{"compound": "NaAl(AsO4)F", "space_group": "C2/c", "method": "HSE", "computed minimum direct band gap [eV]": 6.01}
{"compound": "PaCl₄", "space_group": "I4₁/amd", "method": "r2SCAN+rVV10", "maximum local magnetic moment [μB]": 0.92, "volume magnetization μ0M [T]": 0.00, "energy gain of the FM state over the most stable alternative spin configuration [meV per magnetic atom]": -3}
{"compound": "RaBaCu4As4", "space_group": "P4/mmm", "method": "r2SCAN, from the optical spectrum", "plasma frequency ωp of the free electrons [eV]": 3.90}
{"compound": "NaHfSe2", "space_group": "R-3m", "method": "r2SCAN+rVV10", "minimum plasma energy over polarizations [eV]": 1.38, "planar-surface αs [%]": 61, "−ε′/ε″ (633 nm)": 0.00, "633 nm reflectivity [%]": 10, "visible light transmittance of a 10 nm thick film [%]": 84}
{"compound": "LiY₂TcH₆", "space_group": "Fm-3m", "method": "r²SCAN", "remark": "the magnetic order is undecided", "maximum local magnetic moment [μB]": 0.26, "volume magnetization μ0M [T]": 0.00, "Fermi-level spin polarization magnitude [%]": 0.0, "energy gain of the FM state over the most stable alternative spin configuration [meV per magnetic atom]": -1.7}
{"compound": "ScCrO₃", "space_group": "Pnma", "method": "harmonic phonons (r2SCAN+U, with PBEsol+U's Born charges)", "softest zone-centre optic mode frequency (r²SCAN+U, negative when imaginary) [1/cm]": 98, "highest zone-centre mode frequency from r²SCAN+U, neglecting LO–TO splitting [1/cm]": 714, "wavenumber of the softest cell-doubling mode from r²SCAN+U (negative when imaginary) [1/cm]": 90, "largest imaginary phonon frequency (r2SCAN+U, reported as negative, 0 if none) [1/cm]": 0, "maximum phonon frequency (r2SCAN+U) [1/cm]": 756, "average vibrational frequency from r2SCAN with a Hubbard U correction [1/cm]": 395}
{"compound": "NaBeSnF7", "space_group": "P21/c", "method": "r2SCAN, of the electrons alone, at long wavelengths", "birefringence": 0.009, "optical index n": 1.315}
{"compound": "Ba₂CdWO₆", "space_group": "C2/m", "method": "r²SCAN", "conduction-band effective mass [mₑ]": 2.01}
{"compound": "half-Heusler FeZrTe", "method": "r²SCAN", "volumetric mass density [g/cm³]": 8.21, "decomposition energy (negative if stable) [meV/atom]": 250, "cohesive energy (E_coh) [eV per atom]": 4.65}
{"compound": "LiAlSnSe₄", "space_group": "I-4", "method": "at 0 K, r2SCAN+rVV10", "largest component of the clamped Pockels tensor [pm/V]": 5.31, "maximum clamped electro-optic figure of merit n³r [pm/V]": 72.7, "clamped n³r/ε in the optimal direction (ε parallel to the applied field) [pm/V]": 8.86}
{"compound": "Lu₂PdPt", "space_group": "Fm-3m", "method": "PBEsol with the coupling to phonons", "electronic specific heat coefficient γ [mJ/(mol K²)]": 6.52}
{"compound": "AlVO₄", "space_group": "Fd-3m", "method": "r²SCAN", "average volume per atom [Å³ per atom]": 10.9}
{"compound": "CsSbSe₂", "space_group": "P2₁/c", "method": "HSE", "computed band gap Eg [eV]": 1.92}
{"compound": "LiSrCo₄P₄", "space_group": "P4/mmm", "method": "r²SCAN", "volumetric mass density [g/cm³]": 5.26, "decomposition energy (negative if stable) [meV/atom]": 13, "cohesive energy (E_coh) [eV per atom]": 4.30, "DOS(EF) [per eV per atom]": 0.54}
{"compound": "BaBiBS₄", "space_group": "C2/m", "method": "r²SCAN", "volumetric mass density [g/cm³]": 4.50, "decomposition energy (negative if stable) [meV/atom]": -4, "cohesive energy (E_coh) [eV per atom]": 4.30}
{"compound": "Ba₂PbSbO₆", "space_group": "Fm-3m", "method": "r²SCAN", "minimum plasma energy over polarizations [eV]": 2.98, "planar-surface αs [%]": 70, "luminous transmittance in daylight (200 nm film) [%]": 44}
{"compound": "SrSb₂S₄", "space_group": "R-3m", "method": "r2SCAN+rVV10", "VB1–VB2 splitting at the VBM [eV]": 1.44, "smallest splitting between the lowest and next conduction bands near the conduction band minimum [eV]": 0.25, "smallest separation ΔE_min to the next band for near-edge hole states [eV]": 0.41, "average in-plane hole effective mass [mₑ]": 1.51}
{"compound": "TaH₂", "space_group": "P6₃mc", "method": "GGA-PBEsol", "net spin moment [Bohr magnetons per atom]": 0.00}
{"compound": "CaB2O2S2", "space_group": "R-3", "method": "r2SCAN, on the structure from r2SCAN", "ion-clamped dielectric constant from the r2SCAN meta-GGA": 3.33}
{"compound": "Ba2NiVS6", "space_group": "P-3m1", "method": "GGA-PBEsol", "volumetric mass density [g/cm³]": 4.68, "DOS(EF) [per eV per atom]": 0.49}
{"compound": "Zr₂Al₄C₅", "space_group": "R-3m", "method": "r²SCAN", "spectral bandwidth of optical hyperbolicity [eV]": 0.00, "CIELAB chroma C*ab": 21, "L*": 66, "CIELAB red–green component": 9, "CIE b*": 19, "minimum plasma energy over polarizations [eV]": 1.10}
{"compound": "CsRbAuF", "space_group": "Cmcm", "method": "r2SCAN+rVV10", "shear modulus μ [GPa]": 7.6, "Young's modulus E [GPa]": 20}
{"compound": "KInS2", "space_group": "R-3m", "method": "r²SCAN", "ε∞": 5.02, "minimum optical phonon frequency at q = 0 [1/cm]": 98, "highest optical phonon frequency for q → 0 including the nonanalytic term [1/cm]": 307, "ω_min of the polar optical modes [1/cm]": 98, "birefringence in the static limit": 1.03}
{"compound": "NaZnInTe₃", "space_group": "P2₁", "method": "r²SCAN", "volumetric mass density [g/cm³]": 4.64, "decomposition energy (negative if stable) [meV/atom]": 24, "cohesive energy (E_coh) [eV per atom]": 2.63}